adsorbate-free Ir (111) facet, surface Ir atom (bonded to 9 Ir, and to C of the adsorbate; 0.1 Å above the adsorbate-free surface's top heavy atom) beside intact adsorbed hexafluoroacetylacetone (enol), coverage 0.98 per nm²; PBEsol ΔSCF on r2SCAN+rVV10 geometries (remark: its lab check passed, but had no case like this); BE(Ir 4f7/2) relative to the Fermi edge with single-line experimental calibration 60.46 eV; ΔEB(Ir 4f7/2) relative to the substrate line -0.35 eV